First-principles data

- trigonal Co2AlSi2 (cobalt aluminum silicide) [P-3m1], Sc_{Al}, 1/9 substitution: r2SCAN density of states within about 0.4 eV of the Fermi energy 0.337 states/eV per atom